First-principles data

| Crystal | Space group | Functional | Result |
|---|---|---|---|
| triclinic WTeCl₉ | P1̄, No. 2 | r²SCAN+U+rVV10 shifted to the HSE06 gap | RI (long-wavelength limit) 2.23; ε_inf 4.96; refractive index n (λ = 589 nm) 2.44; double refraction at long wavelengths 0.117; refractive-index anisotropy at 589 nm 0.162; absorption threshold for vertical transitions at α = 1 μm⁻¹ 1.41 eV |
| trigonal NpPtCaO₆ | P3̄1c, No. 163 | r²SCAN | magnetization M 0.11 μB/atom |
| triclinic K₂NF₇ | P1̄, No. 2 | r²SCAN shifted to the HSE06 gap | RI (long-wavelength limit) 1.40; ε_inf 1.96; refractive index n (λ = 589 nm) 1.42; double refraction at long wavelengths 0.188; refractive-index anisotropy at 589 nm 0.223; Abbe value 30 |
| Li2Ac3OsO9 | P-3m1 | r²SCAN | E_f -2.61 eV atom⁻¹ |